Formula, System, Method, Remark, "Segregation energy at the most favourable site relative to the corresponding bulk TiSi2 site, negative if bound [eV]"
P substituting for Ti at the (011) twin boundary in C54 TiSi2, "0.88 nm⁻² solute, setting a < b < c", DFT-PBEsol, not checked against measurements, -0.87